DFT results

As-vacancy defect close to the Al2O3-on-GaAs(001) interface (GaAs termination: Ga), d = 4.7 Å from interface 1 on the GaAs side, upper GaAs (001) face with cation termination contacting Al2O3, 4×Ga coordination; DFT-HSE06 (remark: one site in one model; one charge is only metastable; a nearby site is lower; a lower state of another sort isn't counted; this method missed its lab check); +3/+1 CTL relative to the GaAs VBM -0.10 eV; EC − Et (+3/+1, GaAs) 1.35 eV; Et − Ev (+3/+1), a-Al2O3 2.64 eV; CTL (+3/+1) depth below the a-Al2O3 CBM 2.79 eV